Simulation summary

At the PBEsol level, cubic CaAgAuIn [F-43m] shows an atomic volume of 20.6 Å^3/atom.
According to PET-OMAD-S (machine-learned potential), rhombohedral In2Ga5P7 [R3m] has a heat of formation of -0.32 eV per atom.